Simulation summary

Calculations on MgZr16As15 (space group Im-3m) with r²SCAN yield a net magnetic moment μ of 0.00 μB per atom.